Calculated properties

Task: estimate the HSE06 result for O vacancy in the vicinity of the a-InGaZnO4/a-SiO2 interface (model no. 2) (3.4 Å deep in the a-InGaZnO4 layer measured from interface 2, bonded to 1 Ga, 1 In and 1 Zn) (remark: one site in one model; shallow levels aren't counted; includes a wider rearrangement of the stack; a lower structure may be missing).
Answer: lowest-formation-energy charge state with the Fermi level at the valence band edge of amorphous InGaZnO4 2 e and equilibrium charge state at EF = EC in a-InGaZnO4 0.00 e